First-principles data

Ta<sub>5</sub>Nb<sub>4</sub>Ir (P4/mmm) was studied in DFT (r2SCAN), where its average volume per atom equals 17.6 Å3/atom.